| formula | space group | functional | remark | result |
|---|---|---|---|---|
| BaCr2S3 | Cmcm | r2SCAN | may be too low, without LO-TO splitting | max. phonon frequency 412 1/cm |
| Ba2ZnO3 | C2/c | r2SCAN | - | dimensionless Fröhlich coupling strength for electrons 2.06; polaron binding energy for electrons 103 meV; electron polaron effective mass 0.57 m_0; Fröhlich coupling constant α for holes 6.68; mean polar LO phonon energy 49 meV |
| OsSbTe | P21/c | r2SCAN | - | max. phonon frequency 249 1/cm; highest LO phonon frequency at Γ 249 1/cm; mean vibrational frequency 158 1/cm; θ_D (from mean phonon frequency) 303 K; maximum phonon gap 0 1/cm; ZPE 29.4 meV per atom |
| CuC2NH2Br | P-1 | r²SCAN+rVV10 | - | vibrational Helmholtz energy A_vib at 50 K 158 meV per atom; vibrational Helmholtz energy A_vib at 100 K 155 meV per atom; vibrational Helmholtz energy A_vib at 200 K 143 meV per atom; vibrational Helmholtz energy A_vib at 298 K 126 meV per atom; vibrational Helmholtz energy A_vib at 600 K 47 meV per atom; vibrational Helmholtz energy A_vib at 1000 K -100 meV per atom |